First-principles data

| Crystal | System | Method | Remark | Calculated electronic band gap (counting any defect levels) [eV] |
|---|---|---|---|---|
| wurtzite GaN with Mg on 37.5% of the cation sites and Mo on 12.5% of the cation sites | stress-free, one quasi-random Ga24Mg18Mo6N48 cell | DFT-LDA | the same calculation in HSE06 missed its lab check | 0.03 |